crystal & system & theory & remark & result \\
\hline
α-cristobalite SiO2(101) with 4.9 single silanols per nm² & C atom (in C6H19N3Sb; bonded to 3 H and N; C-N 1.45 Å; one of 4 alike) of reacted Sb(NMe2)3 (turned into C6H19N3Sb (with H from the slab, on O)), coverage 0.61 per nm² & HSE06 ΔSCF on r2SCAN+rVV10 geometries & not checked against measurements; other products may be lower; less sure, as electrons probably drifted into a level that the hole pulls down & core-level C 1s binding-energy shift (relative to C bonded to 3 H and N in gaseous Sb(NMe2)3) 0.37 eV \\
hydroxylated α-Al2O3(0001), with 15.3 bridging OH per nm² & C atom (in C10H14IrO4; bonded to 3 H and C; C-C 1.50 Å; one of 2 alike) of the adsorbed product of the step O-H* + Ir(acac)3 → O-Ir(acac)2* + Hacac, coverage 0.73 per nm² & HSE06 ΔSCF on r2SCAN+rVV10 geometries & not checked against measurements; the product may have lower forms & core-level C 1s binding-energy shift (relative to C bonded to 3 H and C in gaseous Ir(acac)3) -0.83 eV \\
(111)-oriented TiN with one NH on every N site of the next growth layer & C atom (bonded to H and 2 C) of intact adsorbed hexafluoroacetylacetone (enol), coverage 1.08 per nm² & r2SCAN ΔSCF on r2SCAN+rVV10 geometries & not checked against measurements; an idealized termination; a bond of the surface opens & core-level C 1s binding-energy shift (relative to C bonded to H and 2 C in gaseous Hhfac, after adding the adsorbate-free surface's work function) -4.36 eV; initial-state part of the C 1s shift (relative to C bonded to H and 2 C in gaseous Hhfac, after adding the adsorbate-free surface's work function) -2.36 eV; final-state (screening) part of the C 1s shift (relative to C bonded to H and 2 C in gaseous Hhfac, after adding the adsorbate-free surface's work function) -2.00 eV \\
bare ($\bar{1}$11) surface of monoclinic HfO$_2$ & C atom (bonded to 3 H and N; one of 6 alike) of intact adsorbed SiH(NMe2)3, coverage 0.76 per nm² & r2SCAN ΔSCF on r2SCAN+rVV10 geometries & not checked against measurements & core-level C 1s binding-energy shift (relative to C bonded to 3 H and N in gaseous SiH(NMe2)3) -0.35 eV; initial-state part of the C 1s shift (relative to C bonded to 3 H and N in gaseous SiH(NMe2)3) 0.84 eV; final-state (screening) part of the C 1s shift (relative to C bonded to 3 H and N in gaseous SiH(NMe2)3) -1.19 eV \\
clean β-Si$_3$N$_4$(0001) surface & C atom (bonded to 3 H and C; 1.8 Å above the adsorbate-free surface's top heavy atom) of intact adsorbed Ti(OiPr)4, coverage 0.67 per nm² & HSE06 ΔSCF on r2SCAN+rVV10 geometries & not checked against measurements; the surface is metastable, as it has a lower form & core-level C 1s binding-energy shift (relative to C bonded to 3 H and C in gaseous Ti(OiPr)4) 0.60 eV \\
Mo(110) (clean surface) & C atom (bonded to 2 H, C and Si) of intact adsorbed (3-aminopropyl)triethoxysilane, coverage 0.65 per nm² & RPBE ΔSCF on r2SCAN+rVV10 geometries & not checked against measurements & core-level C 1s binding-energy shift (relative to C bonded to 2 H, C and Si in gaseous APTES, after adding the adsorbate-free surface's work function) -0.17 eV \\
Si(111) slab with every first-layer Si terminated by a single OH & C atom (in CH3; bonded to 3 H, and to Si of the surface) of reacted InMe3 (split into C2H7InO (with OH from the slab, with no bond to the surface) and CH3 (on Si)), coverage 0.87 per nm² & PBEsol ΔSCF on r2SCAN+rVV10 geometries & not checked against measurements; an idealized termination; other products may be lower & core-level C 1s binding-energy shift (relative to C bonded to 3 H and In in gaseous InMe3) -1.05 eV \\
hydroxylated monoclinic ZrO2(001), with 7.5 bridging OH per nm² & C atom (in C8H24N4Ta; bonded to 3 H and N; one of 8 alike) of the adsorbed product of the step O-H* + Ta(NMe2)5 → O-Ta(NMe2)4* + HNMe2, coverage 0.93 per nm² & HSE06 ΔSCF on r2SCAN+rVV10 geometries & not checked against measurements; the product may have lower forms & core-level C 1s binding-energy shift (relative to C bonded to 3 H and N in gaseous Ta(NMe2)5) -0.33 eV \\